Computed values

## Sb₃Se₄ (space group R3̄m, no. 166), neutral selenium-site vacancy (6-fold site), 49-atom cell, Se-rich
TM results
remark: doubtful: it includes the strain energy of another functional's geometry
E_form: -0.94 eV

## HfAgZn14 (space group Amm2), neutral Zn vacancy (next to 2 Ag, 2 Hf and 7 Zn), 32-atom cell, from the pure elements
optB88-vdW results
remark: doubtful: it includes the strain energy of another functional's geometry
E_form: 0.35 eV

## KNaHgTe₂ (space group I4̄m2, no. 119), neutral potassium-site vacancy, 25-atom cell, from the pure elements
SCAN+rVV10 results
remark: doubtful: it includes the strain energy of another functional's geometry
E_form: 3.14 eV

## Cs4TlBi3 (space group Pmm2), neutral Tl vacancy, 32-atom cell, from the pure elements
BLYP results
remark: doubtful: it includes the strain energy of another functional's geometry
E_form: 0.77 eV

## V₅W₁₁ (space group P4/mmm, no. 123), neutral vanadium-site vacancy (site 1 of 3), 32-atom cell, V-rich
r2SCAN+SOC results
E_form: 4.42 eV

## Cu₆BiO₈ (space group Fm3̄m, no. 225), neutral native bismuth interstitial, 30-atom cell, from the pure elements
BLYP results
remark: doubtful: it includes the strain energy of another functional's geometry
E_form: 2.09 eV

## CdZn₃S₂Te₂ (space group P3m1, no. 156), neutral sulfur-site vacancy (next to 3 Cd and 1 Zn), 32-atom cell, from the pure elements
LDA results
E_form: 3.19 eV

## K₂SnTeO₆ (space group R3, no. 146), neutral oxygen-site vacancy (site 2 of 2), 30-atom cell, from the pure elements
SevenNet-0 (machine-learned potential) results
E_form: 2.62 eV

## KTlCl2 (space group P4/mmm), neutral Cu interstitial, 32-atom cell, from the pure elements
PBEsol results
E_form: 2.25 eV

## CaNiCuSi2 (space group I-4m2), neutral N interstitial, 25-atom cell, from the pure elements
HSE06 results
remark: doubtful: it includes the strain energy of another functional's geometry
E_form: -0.77 eV

## Rb2Zn2OS2 (space group C2/m), neutral O interstitial, 28-atom cell, from the pure elements
r2SCAN results
E_form: -0.58 eV

## Ba2Au5As3 (space group P-4m2), neutral Kr interstitial, 30-atom cell, from the pure elements
r2SCAN-L results
remark: doubtful: it includes the strain energy of another functional's geometry
E_form: 3.33 eV